Simulation summary

crystal	system	method	remark	transition level above valence band of 4H-SiC (+2/+1) [eV]
O vacancy near the interface of SiO2 on both polar faces of 4H-SiC	5.3 Å inside the a-SiO2 layer, measured from interface 2 with the C-face (000-1) of 4H-SiC, site bonded to 2 Si atoms	r²SCAN	one site in one model; a metastable level in HSE06; the same calculation in HSE06 missed its lab check	0.59